First-principles data

When the recoil ejection of O from the surface of fluorinated α-Al2O3(0001), with 15.3 bridging F per nm² (kick 50° from the outward normal at a random open azimuth to the O atom, which has 4 O-Al bonds to the surface and lies 2.07 Å below the highest atom, 1.37 nm² cell at 0 K) is calculated with r2SCAN, the mean d_O-Al to the surface prior to the kick is 1.91 Å, the q(O) of the kicked atom (Bader partitioning, before recoil) is -1.66 e and the mean Bader charge on the bonded Al neighbors before the kick is 2.52 e.